First-principles data

## yttrium copper silicide (YCuSi) [P6_3/mmc]
DFT-HSE06 results
theoretical band gap: 0.00 eV

## P3Cl14Br [I4/m]
DFT-HSE06 results
theoretical band gap: 2.82 eV

## Mg3Zn3Se5Te [P3m1]
DFT-PBEsol results
theoretical band gap: 0.88 eV

## Sc4GaC2Sb [P-6m2]
DFT-r2SCAN results
theoretical band gap: 0.00 eV

## ordered K2LiAl0.5Ga0.5P2 [I222]
DFT-PBEsol results
theoretical band gap: 1.67 eV

## K2Cd2STeSe [Cm], +1.5% biaxial strain in the (001) plane
PBE0 results
theoretical band gap: 2.84 eV

## InB2P2Sb [P3m1], on the lattice of GaB2P2Sb
DFT-HSE06 results
theoretical band gap: 0.00 eV

## Cu2SnS3 [P-3m1]
DFT-PBEsol results
theoretical band gap: 0.00 eV

## TaSiP [P4/nmm]
HSE12s results
theoretical band gap: 0.00 eV

## SbGa3Se6 [P2_1/m], on the lattice of SbAs3Se6
HSE06+D3(BJ) results
theoretical band gap: 1.33 eV

## NpNi2 intermetallic [R-3m]
DFT (LDA) results
theoretical band gap: 0.00 eV

## B5PAs2Sb2 [I-4m2]
DFT-r2SCAN results
theoretical band gap: 0.69 eV

## PtNi4Zn [Cmmm], no spin
DFT-PBEsol results
theoretical band gap: 0.00 eV

## nickel thallium phosphide (Ni5TlP) [P4/mmm]
DFT-HSE06 results
theoretical band gap: 0.00 eV

## Ti2Au2AlTl intermetallic [P-4m2]
HSEsol+SOC results
theoretical band gap: 0.73 eV

## C12H4Sb2Se2 [P-1]
r²SCAN+rVV10 results
theoretical band gap: 0.00 eV

## La3Mg4Lu intermetallic [P4/mmm]
DFT-HSE06 results
theoretical band gap: 0.00 eV

## Ni2Al intermetallic [Pnma], on the lattice of Pd2Al
DFT-PBEsol results
theoretical band gap: 0.00 eV

## Ge5Si4C [Imm2], -1.5% biaxial strain in the (001) plane
DFT-PBEsol results
theoretical band gap: 0.00 eV

## C18H12N2Se2 [P-1], at 4 GPa
DFT (LDA) results
theoretical band gap: 0.00 eV

## Na3NbSe2Te2 [Fmm2]
DFT-PBEsol results
theoretical band gap: 0.70 eV

## BaSc2Te4O12 [P-1], -3.6% uniaxial strain along [100], other dimensions held
DFT-HSE06 results
theoretical band gap: 4.66 eV

## barium titanium vanadium oxide (BaTiV2O8) [P-3m1]
DFT-HSE06 results
theoretical band gap: 3.73 eV

## rutile SnO2 [P42/mnm]
SCAN results
theoretical band gap: 1.66 eV
experiment: band gap = 3.5 eV (approximate)